When interstitial O (Oᵢ) in β-trisilicon tetranitride (net spin 0 μB at charge 0 and 1 μB at charge -1) is calculated with HSE (remark: a lower electronic state was found; one charge is never the lowest (negative U); from an extrapolated curve; such barriers missed their lab check, and real ones can be far lower), the classical barrier to electron trapping by the defect in charge state 0, from configuration-coordinate curves is 0.04 eV, the electron capture barrier from Marcus theory (initial charge state 0) is 0.00 eV and the activation barrier for capture of a hole at charge -1, Marcus model is 0.05 eV. We ran r2SCAN-D4//ωB97X-D3(BJ) on gaseous TiCl4 (name: titanium tetrachloride) and found that its VIE is 11.17 eV.